Calculated properties

1. LiCu3TiTe4 (P-43m): HLE16 (remark: doubtful) m_e* 2.01 m_0
2. Cu3AlS4 (I-42m), +2.25% uniaxial strain along [001], other dimensions held: PET-MAD-S 1.6 (machine-learned potential) (remark: without LO-TO splitting) highest-frequency Γ mode without LO–TO splitting 416 cm⁻¹
3. ordered In0.5Ga0.5N (P3m1), -2% uniaxial strain along [0001]: r²SCAN cell volume per atom 13 Å³/atom
4. CsK3H4 (I4/mmm), +2.4% biaxial strain in the (001) plane, other dimensions held: r²SCAN low-frequency dielectric constant 14
5. MnCo3B2 (Fmm2): r²SCAN crystal density 7.904 g/cm^3, average nearest-neighbour interatomic distance 2.125 Å, a 4.190 Å, cell parameter along the b axis 7.174 Å, unit-cell parameter c 7.083 Å, average distance d_avg from Mn to the 15 nearest atoms 2.482 Å
6. SrCuAgSnSSe3 (P1): GGA-PBEsol lowest ω_opt(Γ) (< 0 if imaginary) 24.88 cm⁻¹
7. Li5NBr2 (Immm): M08-SO theoretical energy gap 4.9 eV
8. SrNiZn2 (R3m), on the lattice of SrNiCu2: GGA-PBEsol lowest ω_opt(Γ) (< 0 if imaginary) 84.42 cm⁻¹
9. SrSnF6 (R-3m): LDA m_e* 0.55 m_0
10. Al2B3N4P (Imm2): r²SCAN cell volume per atom 9 Å³/atom
11. Be2SrAs2 (P-3m1): HSE theoretical energy gap 1.2 eV
12. BaMg6In2 (P4/mmm): PET-OMat-S (machine-learned potential) elastic constant C44 26.61 GPa, Poisson's ratio (Voigt–Reuss–Hill average) 0.257, longitudinal wave velocity of the polycrystalline aggregate 4.036 km/s, polycrystalline shear wave velocity 2.310 km/s, θ_D from elastic constants 254.6 K
13. Cd2Hg2ZnSe5 (R3m), +1.2% biaxial strain in the (10-10) plane: LDA E_strain 1.636 meV per atom, mean in-plane normal stress in the tension-positive convention 0.818 GPa
14. Cd2Be2SSe3 (Amm2): LDA (remark: doubtful: it includes the strain energy of another functional's geometry) heat of formation -0.7 eV/atom
15. SrPdTe (F-43m), on the lattice of CaPdTe: HSE theoretical minimum vertical band gap 1.395 eV
16. Te2O3F2 (P-1), -1% biaxial strain in the (001) plane: HSE06+D3(BJ) theoretical minimum vertical band gap 4.865 eV, E_strain 0.672 meV per atom, mean in-plane normal stress in the tension-positive convention -0.785 GPa
17. InGa3P2Sb2 (Pm): HSE polycrystalline shear wave velocity 2.687 km/s, θ_D from elastic constants 301.1 K
18. ordered Ta0.25Nb0.75B (Cm): r²SCAN cell volume per atom 11 Å³/atom
19. Y3RuAl3Si2 (P-62m): SevenNet-0 (machine-learned potential) cell volume per atom 20 Å³/atom
20. ordered Cd0.5Hg0.5Te (P-4m2): r²SCAN (remark: doubtful) lattice thermal conductivity κ_L along c at room temperature 1.263 W/(m·K)
21. CaAgCu (P4/nmm): TM (remark: doubtful: it includes the strain energy of another functional's geometry) heat of formation 0.0 eV/atom
22. IrO2 (iridium(IV) oxide) (P42/mnm), -2.4% biaxial strain in the (110) plane: rev-vdW-DF2 theoretical energy gap 0.0 eV; vs experiment: unstrained IrO2 (rutile, P42/mnm): band gap 0 eV (metallic, no gap)
23. Sr2HfZr2O8 (C2/m): DD-r2SCANH theoretical energy gap 7.1 eV
24. In (indium metal) (I4/mmm), -1.5% biaxial strain in the (100) plane: GGA-PBEsol (remark: doubtful) E_strain 2.823 meV per atom
25. K3H2Cl (P-3m1): AFQMC atomization energy per atom 2.352 eV/atom
26. TaSi2C3 (P3m1): PET-OMAD-S (machine-learned potential) B_0 205 GPa
27. MgCdHgTe3 (Cm): PET-MAD-S 1.6+D3(BJ) (machine-learned potential) B_0 40 GPa
28. Ba2IrH5 (I4mm): r2SCAN+rVV10 (remark: doubtful) orientationally averaged effective hole mass (harmonic average) 3.913 m_0
29. Pd7Zn (Fm-3m): MS2 theoretical energy gap 0.0 eV
30. ReRh2 (Cmcm), at 5 GPa: r²SCAN cell volume per atom 14 Å³/atom
31. ZrMoGe2Si2 (C2/m): GGA-PBEsol lowest ω_opt(Γ) (< 0 if imaginary) 151.2 cm⁻¹, e-ph coupling constant 0.351, electron mean free path (EMFP) at room temperature 8.530 nm
32. Be3HgS3Se (R3m): PET-MAD-S 1.6+D3(BJ) (machine-learned potential) Voigt–Reuss–Hill shear modulus 39.88 GPa, VRH Young's modulus 102.5 GPa, elastic constant C11 124.4 GPa, elastic constant C12 46.42 GPa, elastic constant C13 49.78 GPa, elastic constant C33 189.4 GPa